[DFT-PBEsol] In2Ga2SSe3 (No. 156): conduction-band effective mass = 0.12 m_0
[GLLB-SC] Na2KS3 (No. 38): hole conductivity effective mass (directional harmonic mean) = 1.710 m_0
[vdW-DF-C09] TaRu2Al (No. 123), shear strain of +5.4% between the [100] and [001] directions: DOS within ~0.2 eV of EF = 0.242 states/eV per atom, mean Fermi speed = 4.471 10⁵ m/s, energy relative to the unstrained structure = 15.56 meV per atom, shearing stress = 6.314 GPa
[DFT-PBE] bcc iron: net magnetic moment μ = 2.3 μB/atom [measured: saturation moment per atom 2.22 μB (from saturation magnetisation)]
[rev-vdW-DF2] ZrTi3O8 (C222): conduction-band effective mass = 0.66 m_0
[LAK] distrontium rhodate (Sr2RhO4) (No. 139): net magnetic moment μ = 0.1 μB/atom
[DFT-PBE] HgZrNSb (No. 156) (remark: doubtful): DOS within ~0.2 eV of EF = 0.187 states/eV per atom
[DFT-PBE] Sc2InAlN4 (Cm), at 5 GPa: conduction-band effective mass = 0.53 m_0
[PET-OMat-S (machine-learned potential)] NiAl5 (No. 12), ε_biax = +3% in the (001) plane: cell volume per atom = 15 Å³ per atom
[DFT-PBE] InGaS2, atomically thin sheet: computed direct gap Eg,dir = 2.225 eV
[DFT-PBE] BiSbSe3 (Cc), +2% biaxial strain in the (100) plane: maximum first-shell bond length around antimony = 2.747 Å, strain perpendicular to the (100) plane = -1.760 %
[DFT-PBEsol] In4SbAs3 (No. 215): formation energy from the elements = -0.1 eV per atom
[PW91] AuSb3 (No. 139): computed band gap = 0.0 eV
[DFT-PBE] MgCd2ZnTe4 (No. 8), under uniaxial strain of -0.5% in the [001] direction: hole conductivity effective mass (directional harmonic mean) = 0.214 m_0, energy relative to the unstrained structure = 0.136 meV per atom, uniaxial normal stress (compression negative) = -0.204 GPa
[DFT-PBEsol] Ni2ZnCu (No. 225) (remark: doubtful): DOS within ~0.2 eV of EF = 0.278 states/eV per atom
[LAK] tetratantalum hafnium pentacarbide (HfTa4C5) (No. 12): computed band gap = 0.0 eV
[DFT-PBE] Sr2CoMnO5 (No. 123), uniaxially strained by +2.4% along [001], zero transverse strain: mean NN distance = 2.085 Å, min. O–1NN distance = 1.882 Å, maximum first-shell bond length around oxygen = 1.995 Å
[PBE+U] Tl3MnReO8 (No. 8): unit cell dimension a = 10.41 Å, b-axis lattice constant = 6.178 Å, lattice parameter c = 8.429 Å, lattice angle β of the conventional cell = 115.3 °
[DFT-PBEsol] MgCuCl4, sheet: net magnetic moment μ = 0.2 μB/atom
[PET-MAD-S 1.6 (machine-learned potential)] CsAgFCl (P4/mmm) (remark: without LO-TO splitting): ω_max(Γ) = 338 cm-1
[DFT-r2SCAN] GdScTe2 (No. 166), under uniaxial strain of -1.6% in the [1-100] direction: mean Fermi speed = 4.596 10⁵ m/s, largest on-site spin moment = 6.846 μ_B
[DFT-r2SCAN] TiMo2Si6 (No. 21): DOS within ~0.2 eV of EF = 0.351 states/eV per atom
[DFT-PBE] ScGaO3 (Cm): cell volume per atom = 12 Å³ per atom
[MACE-MPA-0 (machine-learned potential)] Ce3Ga (Pm-3m), at 0.5 GPa: min. optical phonon freq. at Γ (imag. as negative) = 32.78 cm-1